First-principles data

r2SCAN meta-GGA predicts that Au5Zn3 (space group Cmmm) has an Au-5d N(EF) per eV per Au atom of 0.067 and a Zn-3d N(EF) per eV per Zn atom of 0.004.